Simulation summary

Within PBE+U, orthorhombic Gd₂Ga₃Ge₄ [Cmce, #64] is found to have a net magnetic moment of 0.00 μB per atom.

Within DFT (PBEsol), cubic V₆GaGe [Pm-3, #200] is found to have a net magnetic moment of 0.16 μB per atom.

rhombohedral BiFeO₃ [R3m, #160] was studied in DFT-LDA, where its net magnetic moment equals 0.00 μB per atom. Experimentally, BiFeO3 (perovskite) has a saturation moment per atom of 0.01 μB (in a saturating field, 5 K, weak ferromagnetism of canted antiferromagnet, epitaxial film, SQUID magnetometry).

Within DFT (PBEsol), Fe2Co3Pt3 [P-4m2] (+4.5% shear strain between [001] and [100]) is found to have a net magnetic moment of 1.48 μB per atom.